{"compound": "Ti24TaN26", "space_group": "P3m1", "method": "DFT-r2SCAN", "ρ [g/cm3]": 5.79, "energy above the convex hull of competing phases [meV atom⁻¹]": 40, "energy of cohesion [eV atom⁻¹]": 6.66, "D(EF) [per eV per atom]": 0.40}
{"compound": "Ba6 Cs1 O21 Zr7", "space_group": "P63/mmc", "method": "DFT-r2SCAN", "ρ [g/cm3]": 6.00, "energy above the convex hull of competing phases [meV atom⁻¹]": 58, "energy of cohesion [eV atom⁻¹]": 6.61, "D(EF) [per eV per atom]": 0.13}